{"compound": "amorphous InGaZnO₄ with a low mass density of 5.24 g cm⁻³", "system": "O atom (bonded to 1 In and 3 Zn at 1.94 to 2.14 Å), defect-free, quenched sample 6", "method": "HSE06 on r2SCAN geometries", "remark": "such values missed their lab check; a learned potential made the glass", "nuclear quadrupole coupling constant C_Q of ¹⁷O [MHz]": 2.90}
{"compound": "a-InGaZnO (In:Ga:Zn = 5:1:6)", "system": "O atom (bonded to 2 In and 2 Zn; 2.53 Å from the defect) at interstitial H (charge -1; as a hydroxyl; nearest metals Zn at 2.3 Å, In at 2.6 Å, In at 2.8 Å, Zn at 2.9 Å and In at 2.9 Å)", "method": "HSE06 on r2SCAN geometries", "remark": "such values missed their lab check; a learned potential made the glass; it may ionize in a larger cell; metals trap two of the electrons, and in HSE06 such forms are almost never as stable as charge +1", "nuclear quadrupole coupling constant C_Q of ¹⁷O [MHz]": 1.68}
{"compound": "bare W(110)", "system": "bis(ethylcyclopentadienyl)ruthenium adsorbed on a full inhibitor layer of 3-hexyne (bound by hexyne → C6H9* + ½ H2; 3.4 per nm²), less one molecule per cell,, 1.48 nm² cell", "method": "optB88-vdW//r2SCAN+rVV10", "remark": "not checked against measurements", "molecular E_ads, negative for exothermic adsorption [eV]": -1.07}
{"compound": "PH₂ adsorbate on Mo(110)", "method": "rev-vdW-DF2", "remark": "this method missed its lab check", "ΔE_form (ref. PH₃(g) and H₂(g)) [eV]": -2.05}
{"compound": "Si(100)-(2×1), with one H on each dimer atom", "system": "reaction Si-H* + ZrCl4 → Si-Cl* + ZrHCl3 (ligand's swap with surface hydrogen), 1.18 nm² cell", "method": "HSE06-D3(BJ)//r2SCAN+rVV10 with a ωB97M-V cluster correction", "remark": "not checked against measurements", "reactant Ead (negative for exothermic adsorption) [eV]": -0.62, "reaction energy from separated reactants to separated products [eV]": 1.09, "ΔE (separated reactants → adsorbed products, before desorption) [eV]": 0.22, "desorption energy E_des of the gaseous product [eV]": 0.87}
{"compound": "cubic tantalum nickel silicide Ta₃Ni₂Si", "space_group": "Fd-3m", "system": "r2SCAN structure", "method": "r2SCAN + Boltzmann transport with a constant mean free path", "remark": "this method missed its lab check; the mean Hall coefficient's sign depends on the scattering that is assumed", "low-field ordinary Hall constant at 295 K (positive if hole-like) [×10⁻¹⁰ m³/C]": -6.71}
{"compound": "AlN(0001) with θ(NH₂) = 0.75 and θ(NH₃) = 0.25 per top-layer Al atom", "system": "reaction N-H* + HfCpCl3 → N-Hf(C5H5)Cl2* + HCl (HfCpCl3 = trichloro(cyclopentadienyl)hafnium), 1.00 nm² cell", "method": "HSE06-D3(BJ)//r2SCAN+rVV10", "remark": "not checked against measurements; the adsorbed by-product has given its proton to another atom; the polar slab has an unscreened field", "energy change of reaction from isolated reactants to adsorbed products [eV]": -0.23, "product desorption energy [eV]": 0.12}
{"compound": "bixbyite In2O3", "space_group": "Ia-3", "system": "Si on In's site next to interstitial O, charge -1, on the In site with 6 O at 2.13 to 2.23 Å", "method": "DFT-r2SCAN", "remark": "such values missed their lab check, which had only other elements", "In 3d initial-state CLS (binding-energy scale, perfect-crystal reference) of one atom at a distance of 2.6 Å from the defect centre [eV]": 0.14, "initial-state ΔEB(In 3d), defective minus perfect crystal, for a single atom 2.7 Å from the defect centre (lower signed value of 2 site types there) [eV]": -0.31, "In 3d BE shift vs. defect-free bulk in the initial-state approximation (single atom 2.7 Å from the defect centre, higher-valued of 2 environments at this distance) [eV]": 0.08, "In 3d initial-state CLS (binding-energy scale, perfect-crystal reference) of one atom at a distance of 3.5 Å from the defect centre [eV]": -0.46, "In 3d initial-state CLS (binding-energy scale, perfect-crystal reference) of one atom at a distance of 4.7 Å from the defect centre [eV]": -0.66, "In 3d initial-state CLS (binding-energy scale, perfect-crystal reference) of one atom at a distance of 4.9 Å from the defect centre [eV]": -0.69}
{"compound": "θ-Al₂O₃", "space_group": "C2/m", "system": "vacancy–vacancy complex (V_O–V_Al), charge +2, spin 3/2, on the Al site with 4 O at a mean 1.77 Å and the O site with 3 Al at a mean 1.83 Å, about Cs symmetry", "method": "DFT-HSE06", "remark": "the ground state is unsure", "total net spin on aluminum atoms [electrons]": -0.06, "total net spin on oxygen atoms [electrons]": 3.06}
{"compound": "a-InGaZnO (In:Ga:Zn = 4:1:1)", "system": "O atom (bonded to 3 In and 1 Zn; 3.56 Å from the defect) at an O vacancy holding one H (charge -1; as H on metal; the missing O was bonded to 2 In, 1 Ga and 1 Zn; nearest metals Zn at 1.8 Å, In at 1.8 Å, Zn at 2.5 Å, In at 2.7 Å and In at 3.5 Å)", "method": "LAK on r2SCAN geometries", "remark": "such values missed their lab check; a learned potential made the glass; it may ionize in a larger cell; metals trap two of the electrons, and in HSE06 such forms are almost never as stable as charge +1", "nuclear quadrupole coupling constant C_Q of ¹⁷O [MHz]": 2.76}
{"compound": "O-vacancy defect in a-In-Ga-Zn-O of metal composition In:Ga:Zn = 5:1:3 (atomic)", "system": "mean over sites, Fermi level at the conduction band minimum, against ½O2", "method": "HISS", "remark": "a learned potential made the glass; not checked against measurements; some of its traps are shallow in r2SCAN, and may ionise in a larger cell", "E_form, charge state 0 [eV]": 3.87}
{"compound": "Cl-decorated O vacancy near the interface of amorphous SiO₂ on amorphous InGaZnO₄ (interface model 2)", "system": "0.4 Å into the amorphous SiO2 from interface 1", "method": "DFT-HSE06", "remark": "one site in one model", "net spin moment of the cell at charge +1 [μ_B]": 0.00, "distance from the Cl atom to its nearest bonded neighbor, Si, in the +1 charge state [Å]": 2.116, "IAO charge on the chlorine atom (q = +1) [e]": -0.17}